Calculated properties

With DFT-HSE06, we obtain for a sheet of ordered MoTe1.25Se0.5S0.25 a mixing energy relative to isostructural Mo2SeS3 and Mo2Te3Se sheets of 0.866 meV per atom.